Within r2SCAN+rVV10, the ligand transfer F* + SiCl(CH3)3 → Cl* + SiF(CH3)3, which hands Cl to a top In atom (originally bonded to 6 F) on InF3(01-12) (1.17 nm² cell) is found to have a Cl-In distance of the newly formed bond in the product of 2.55 Å.